Calculated properties

## AlN (aluminum nitride) (P6₃mc, #186), knocked-on aluminum atom, wurtzite phase, PKA bonded to 4 N, 192 atoms, T = 0 K, launched ~3° off [10-10] and 59° off the vector to a bonded neighbor, aimed to miss the N atom 3.6 Å ahead by 0.5 Å
r2SCAN molecular dynamics results
remark: not checked against measurements
stored energy of the relaxed damage for a recoil energy of 97.2 eV: 11.48 eV
stored energy of the relaxed damage for a recoil energy of 106 eV: 11.48 eV

## luzonite-type Ga₀.₇₅Al₀.₂₅As, W at the Ga position (W_Ga), alloy with ordered site occupancies
HSE06 hybrid DFT results
no-phonon line energy for hole trapping by the defect in charge state 0: 0.98 eV
Franck-Condon shift d_FC for capture of a hole by a center of charge 0: 0.09 eV
luminescence peak if a centre of charge 0 captures a hole radiatively: 0.90 eV
full width at half maximum of the emission band at 300 K for hole capture at charge 0: 0.16 eV

## α-cristobalite SiO2(101) with 4.9 single silanols per nm², band of the O-H stretch of weakly hydrogen-bonded OH bonded to Si (one mode per cell) at the reacting site before the step Hf-O-H* + SiMe3(NMe2) → Hf-O-SiMe3* + HNMe2 (earlier: HfCl4 binds at O-H and loses Cl as HCl, then H2O replaces the grafted group's Cl with OH, releasing HCl (three times)), 1.6 nm² cell
rev-vdW-DF2 results
d_avg of the bonds involved in the stretching mode: 0.981 Å

## amorphous Ga-Zn oxide (Ga:Zn = 1:2), Ga atom (neighbours O at 1.81, 1.89 and 1.90 Å; H at 1.62 Å; nearest metal Ga at 2.98 Å; 1.62 Å from the defect) at an O vacancy holding one H (charge +1; as H on metal; the missing O was bonded to 1 Ga and 3 Zn; nearest metals Ga at 1.8 Å, Zn at 2.3 Å, Zn at 2.4 Å, Zn at 2.5 Å and Zn at 3.6 Å)
HSE06 on r2SCAN geometries results
remark: such values missed their lab check; a learned potential made the glass; the sign means little, as η is near 1
C_Q (e²qQ/h) of ⁷¹Ga: -12.7 MHz
asymmetry η_Q of the quadrupole coupling tensor: 0.96

## gaseous NFCl, name: chlorofluoronitrogen
binary-encounter-Bethe (BEB) theory on G0W0 levels//ωB97X-D3(BJ) results
remark: not checked against measurements
electron-impact ionization rate constant (Maxwellian EEDF, T_e = 2 eV): 5.4e-17 m³/s
electron-impact ionization rate constant (Maxwellian EEDF, T_e = 3 eV): 6e-16 m³/s
electron-impact ionization rate constant (Maxwellian EEDF, T_e = 5 eV): 5.1e-15 m³/s
electron-impact ionization rate constant (Maxwellian EEDF, T_e = 10 eV): 3.2e-14 m³/s

## 3C-silicon carbide (F-43m, #216), Cu at the Si position (Cu_Si), 3C polytype, charge +1, spin 1, about C3v symmetry, nucleus: Si with 4 C at 1.88 to 1.89 Å, 3.06 Å from the atom with the most spin, mean of 3 alike
r2SCAN on HSE06 geometries results
remark: the isotropic part lacks core polarization
Si-29 contact hyperfine constant: 8.12 MHz
²⁹Si anisotropic HFCC A_aniso (A∥ = A_iso + 2A_aniso): 0.21 MHz

## the reaction MoCp2Cl2* → MoCp2Cl* + Cl* on Mo(110) precovered with 3.4 C2H5 per nm², 1.75 nm² cell
harmonic transition-state theory on rev-vdW-DF2 results
remark: this method missed its lab check on clean surfaces' barriers; an adsorbed state may be short-lived; it may split as it lands; may be too fast, as any rise to the separated fragments isn't counted
log10 k_f(200 °C) in s⁻¹: 9.4
log10 k_f(300 °C) in s⁻¹: 9.9
log10 k_f(400 °C) in s⁻¹: 10.2

## SiMe3(OH) adsorbed on bare monoclinic ZrO2(-111), coverage 0.75 per nm², intact
ωB97M-V//r2SCAN+rVV10 results
remark: not checked against measurements; at best metastable, as a reacted form is lower in r2SCAN+rVV10
energy of adsorption, negative when adsorption is favorable: -1.78 eV

## adsorbate-free Ge(100) reconstructed p(2×2) with buckled dimers, reaction NH3 → NH2* + H* (dissociative adsorption), 1.28 nm² supercell
r2SCAN+rVV10 results
remark: this method missed its lab check on barriers
activation barrier relative to the adsorbed state: 1.26 eV
transition-state energy relative to the separated reactants: 0.04 eV
energy barrier of the reverse step: 0.87 eV

## CH3N(CH3)CH2CHCH2 adsorbed on Ni/Si-terminated NiSi(010) (axes b < a < c)
optB88-vdW//rev-vdW-DF2 results
remark: the same calculation in rev-vdW-DF2 missed its lab check
E_ad (negative = bound): -2.85 eV
reaction energy to form it from the gases CH₄, NH₃ and H₂: 2.45 eV

## gas-phase dissociation ScH(iPr)2⁻ (rearranged) → Sc(iPr)2⁻ (rearranged) + H
ωB97M-V//ωB97X-D3(BJ) results
remark: not checked against measurements
dissociation energy at 0 K: 2.94 eV

## c-indium sesquioxide, H–N complex (Hᵢ–N_O), total magnetization (μB): 1 for q = +1, 0 for q = 0, metastable minimum for q = +1
DD-r2SCAN results
remark: one charge is never the lowest (negative U)
mass-weighted atomic displacement between the relaxed +1 and 0 charge states: 2.55 amu^½ Å
ΔR_max between charge states +1 and 0: 0.14 Å